Computed values

- clean (-111) surface of monoclinic HfO2, ordered monolayer of the thiol C10H5F17S (R-SH → RS* + H*, R = 1H,1H,2H,2H-perfluorodecyl, H* on a surface anion), grafting density 2.29 molecules/nm², 1 per simulation cell: rev-vdW-DF2 (remark: not checked against measurements) reaction energy per molecule (from the uncoated surface and the gas, negative if favourable) -2.17 eV, reaction energy per area (from the uncoated surface and the gas, negative if favourable) -5.0 eV/nm²
- bare (110)-oriented molybdenum surface, ordered monolayer of the alcohol C12H26O (R-OH → RO* + ½ H2, R = dodecyl), grafting density 4.09 molecules/nm², 2 per simulation cell: rev-vdW-DF2 (remark: not checked against measurements) reaction energy per molecule (from the uncoated surface and the gas, negative if favourable) -2.63 eV, reaction energy per area (from the uncoated surface and the gas, negative if favourable) -10.8 eV/nm², work function of the uncoated surface 4.84 eV
- bare (111)-oriented gold surface, ordered monolayer of the thiol C18H38S (R-SH → RS* + ½ H2, R = octadecyl), grafting density 5.49 molecules/nm², 2 per simulation cell: optB88-vdW on rev-vdW-DF2 geometries (remark: not checked against measurements; without the metal adatoms that real thiolates bind; without the herringbone reconstruction) reaction energy per molecule (from the uncoated surface and the gas, negative if favourable) -2.49 eV
- α-cristobalite SiO2(101) with 4.9 single silanols per nm², ordered monolayer of the silanetriol C12H28O3Si (O-H* + R-Si(OH)3 → O-Si(OH)2R* + H2O, R = dodecyl), 4.9 molecules per nm², 2 per cell: BEEF-vdW on rev-vdW-DF2 geometries (remark: not checked against measurements; the silanes aren't cross-linked) reaction energy per molecule (from the uncoated surface and the gas, negative if favourable) -1.16 eV
- uncoated TiN(100) substrate, ordered monolayer of the thiol C6H6S (R-SH → RS* + ½ H2, R = phenyl), grafting density 4.48 molecules/nm², 2 per simulation cell: BEEF-vdW on rev-vdW-DF2 geometries (remark: not checked against measurements) reaction energy per molecule (from the uncoated surface and the gas, negative if favourable) -0.92 eV, work function of the uncoated surface 3.14 eV
- clean (001) surface of monoclinic WO3, ordered monolayer of the phosphonic acid C11H25O3P (R-PO(OH)2 → RPO3H* + H*, R = undecyl, H* on a surface anion), grafting density 1.84 molecules/nm², 1 per simulation cell: optB88-vdW on rev-vdW-DF2 geometries (remark: not checked against measurements; protons moved, so the layer isn't quite the equation's product) reaction energy per molecule (from the uncoated surface and the gas, negative if favourable) -3.20 eV
- bare (0001)-oriented cobalt surface, ordered monolayer of the phosphonic acid C6H7O3P (R-PO(OH)2 → RPO3* + H2, R = phenyl), grafting density 3.81 molecules/nm², 2 per simulation cell: r²SCAN+rVV10 on rev-vdW-DF2 geometries (remark: not checked against measurements) reaction energy per molecule (from the uncoated surface and the gas, negative if favourable) -1.74 eV, work function of the uncoated surface 5.11 eV
- anatase-type TiO2 with a clean exposed (101) plane, ordered monolayer of the thiol C6H6S (R-SH → RS* + H*, R = phenyl, H* on a surface anion), grafting density 5.17 molecules/nm², 2 per simulation cell: rev-vdW-DF2 (remark: not checked against measurements) reaction energy per molecule (from the uncoated surface and the gas, negative if favourable) -0.63 eV, reaction energy per area (from the uncoated surface and the gas, negative if favourable) -3.3 eV/nm²
- bare (0001)-oriented ruthenium surface, ordered monolayer of the thiol C11H22S (R-SH → RS* + ½ H2, R = undec-10-enyl), grafting density 3.97 molecules/nm², 1 per simulation cell: BEEF-vdW on rev-vdW-DF2 geometries (remark: not checked against measurements) reaction energy per molecule (from the uncoated surface and the gas, negative if favourable) -2.29 eV, work function of the uncoated surface 5.23 eV
- bare α-Al2O3(0001), ordered monolayer of the phosphonic acid C12H11O3P (R-PO(OH)2 → RPO3H* + H*, R = biphenyl-4-yl, H* on a surface anion), 2.56 molecules per nm², 1 per cell: r²SCAN+rVV10 on rev-vdW-DF2 geometries (remark: not checked against measurements; protons moved, so the layer isn't quite the equation's product; includes a rearrangement of the surface) reaction energy per molecule (from the uncoated surface and the gas, negative if favourable) -5.05 eV
- bare Cu(100), ordered monolayer of the thiol C11H24S (R-SH → RS* + ½ H2, R = undecyl), 4.51 molecules per nm², 2 per cell: rev-vdW-DF2 (remark: not checked against measurements; without the metal adatoms that real thiolates bind) reaction energy per molecule (from the uncoated surface and the gas, negative if favourable) -2.27 eV, reaction energy per area (from the uncoated surface and the gas, negative if favourable) -10.2 eV/nm²
- bare wurtzite ZnO(10-10), ordered monolayer of the thiol C10H5F17S (R-SH → RS* + H*, R = 1H,1H,2H,2H-perfluorodecyl, H* on a surface anion), grafting density 2.39 molecules/nm², 2 per simulation cell: r²SCAN+rVV10 on rev-vdW-DF2 geometries (remark: not checked against measurements) reaction energy per molecule (from the uncoated surface and the gas, negative if favourable) -2.89 eV
- H:Si(100)-(2×1) with one Si–H bond per dimer atom, ordered monolayer of the alkene C8H7F9 (Si-H* + R-CH=CH2 → Si-CH2CH2R*, R = 1H,1H,2H,2H-perfluorohexyl), grafting density 2.26 molecules/nm², 2 per simulation cell: optB88-vdW on rev-vdW-DF2 geometries (remark: not checked against measurements) reaction energy per molecule (from the uncoated surface and the gas, negative if favourable) -2.12 eV
- bare (111)-oriented rhodium surface, ordered monolayer of the thiol C18H38S (R-SH → RS* + ½ H2, R = octadecyl), grafting density 4.6 molecules/nm², 2 per simulation cell: rev-vdW-DF2 (remark: not checked against measurements) reaction energy per molecule (from the uncoated surface and the gas, negative if favourable) -3.42 eV, reaction energy per area (from the uncoated surface and the gas, negative if favourable) -15.7 eV/nm², work function of the uncoated surface 5.46 eV
- uncoated Cu2O(111) substrate, ordered monolayer of the thiol C12H26S (R-SH → RS* + H*, R = dodecyl, H* on a surface anion), grafting density 4.84 molecules/nm², 3 per simulation cell: r²SCAN+rVV10 on rev-vdW-DF2 geometries (remark: not checked against measurements; a non-stoichiometric surface may be more stable; the molecules pull a cation off the surface, and may etch it) reaction energy per molecule (from the uncoated surface and the gas, negative if favourable) -2.68 eV
- bare W(110), ordered monolayer of the amine C6H7N (R-NH2 → RNH2*, R = phenyl), 3.54 molecules per nm², 1 per cell: r²SCAN+rVV10 on rev-vdW-DF2 geometries (remark: not checked against measurements) reaction energy per molecule (from the uncoated surface and the gas, negative if favourable) -1.44 eV, work function of the uncoated surface 5.01 eV
- uncoated GaN(10-10) substrate, ordered monolayer of the thiol C12H26S (R-SH → RS* + H*, R = dodecyl, H* on a surface anion), grafting density 2.43 molecules/nm², 2 per simulation cell: r²SCAN+rVV10 on rev-vdW-DF2 geometries (remark: not checked against measurements) reaction energy per molecule (from the uncoated surface and the gas, negative if favourable) -3.78 eV
- bare (110)-oriented tantalum surface, ordered monolayer of the phosphonic acid C12H27O3P (R-PO(OH)2 → RPO3H* + ½ H2, R = dodecyl), grafting density 4.35 molecules/nm², 1 per simulation cell: BEEF-vdW on rev-vdW-DF2 geometries (remark: not checked against measurements) reaction energy per molecule (from the uncoated surface and the gas, negative if favourable) -3.50 eV, work function of the uncoated surface 5.01 eV
- bare (111)-oriented iridium surface, ordered monolayer of the thiol C18H38S (R-SH → RS* + ½ H2, R = octadecyl), grafting density 5.24 molecules/nm², 1 per simulation cell: rev-vdW-DF2 (remark: not checked against measurements; a thicker slab probably binds a little more strongly) reaction energy per molecule (from the uncoated surface and the gas, negative if favourable) -2.96 eV, reaction energy per area (from the uncoated surface and the gas, negative if favourable) -15.5 eV/nm²